Calculated properties

GGA-PBEsol run on trigonal LaCd2Ge2 (P-3m1) finished: phonon-limited resistivity at 300 K = 19.4 μΩ cm